Simulation summary

r²SCAN predicts that a neutral native O interstitial (O<sub>i</sub>) in Hg<sub>2</sub>Zn<sub>2</sub>OF<sub>6</sub> (Fd-3m) (44-atom supercell) has a calculated widest band gap in the vicinity of the Fermi level of 1.045 eV and a calculated highest occupied to lowest unoccupied eigenvalue gap of 1.045 eV.
HSE predicts that RbTbZnTe<sub>3</sub> (Cmcm) (remark: not the ground state) has a calculated widest band gap in the vicinity of the Fermi level of 1.871 eV, a calculated highest occupied to lowest unoccupied eigenvalue gap of 1.871 eV and a largest on-site spin moment of 5.913 Bohr magnetons.